We ran SevenNet-0 (machine-learned potential) on RuAl2 in I4/mmm ([100] axis strained uniaxially by -1%) and found that its cell volume per atom is 14.1 Å3/atom.
We ran DFT (PBEsol) on Sc2InGaS6 in R3 (remark: doubtful: it includes the strain energy of another functional's geometry) and found that its E_form is -1.23 eV/atom.
We ran AM05 on L12 LaPb3 in Pm-3m (remark: doubtful) and found that its average electron speed at the Fermi level is 5.417 10⁵ m/s.
When Cs2SnI6 (cesium tin(IV) iodide) in Fm-3m is calculated with HSE06@PBE, the theoretical band-gap energy is 0.96 eV.